Calculations on gaseous Hf(NH2)2(NMe2)2 (name: diamidobis(dimethylamido)hafnium) with binary-encounter-Bethe (BEB) theory on Hartree-Fock orbitals with an ωB97M-V threshold (remark: not checked against measurements; Hartree-Fock's electronic state may differ from DFT's) yield a total electron-impact ionization cross section Q_ion(8 eV) of 0.0335 Å², a total electron-impact ionization cross section Q_ion(10 eV) of 0.560 Å², a total electron-impact ionization cross section Q_ion(12 eV) of 1.63 Å², a total electron-impact ionization cross section Q_ion(15 eV) of 3.85 Å², a total electron-impact ionization cross section Q_ion(20 eV) of 9.04 Å² and a total electron-impact ionization cross section Q_ion(30 eV) of 16.8 Å².